Formula  Symmetry  Theory  E_FM − E_AFM for the lowest antiparallel configuration (RPA) [meV per magnetic atom]
Tb2NiMnO6  P21/c  derived from the RPA on the spins' coupling (on r²SCAN+U's orbitals)  -7.4